DFT results

compound	symmetry	system	functional	remark	e²qQ/h for ¹⁷O [MHz]	atomic spin population (Voronoi partitioning) [electrons]
HfO4Zr	Pc	strontium at the hafnium position neighboring nitrogen at the oxygen position, polar orthorhombic phase, Hf and Zr in alternate (001) planes, charge 0, spin 1/2, on the O site with 2 Hf and 1 Zr at a mean 2.11 Å, about C1 symmetry, nucleus: O with 2 Zr at 2.06 to 2.18 Å and 1 Hf at 2.13 Å, 2.68 Å from the atom with the most spin	r2SCAN on HSE06 geometries	-	2.15	0.031
OZn	-	sodium at the zinc position neighboring silver at the zinc position, charge -1, spin 1/2, about Cs symmetry, nucleus: O with 3 Zn at 1.93 to 1.97 Å and 1 Ag at 2.12 Å, 2.12 Å from the atom with the most spin	r2SCAN on HSE06 geometries	sensitive to the k-mesh	-1.13	0.086
monoclinic GaInO4Zn	P2/m	tungsten at the indium position neighboring magnesium at the zinc position, Ga and Zn ordered in rows, charge +2, spin 1/2, on the In site with 6 O at a mean 2.19 Å, about C1 symmetry, nucleus: O with 1 W at 2.01 Å, 1 Zn at 2.06 Å and 2 In at 2.22 to 2.24 Å, 2.01 Å from the atom with the most spin, the higher in isotropic coupling's size of 2 such	r2SCAN on HSE06 geometries	sensitive to the k-mesh	-0.79	0.042
theta-Al2O3	C2/m	Mg on Al's site, charge +1, spin 1, on the Al site with 6 O at a mean 1.93 Å, about Cs symmetry, nucleus: O with 2 Al at 1.83 to 1.97 Å and 1 Mg at 2.11 Å, with the most spin, mean of 2 alike	r2SCAN on HSE06 geometries	-	-10.0	0.623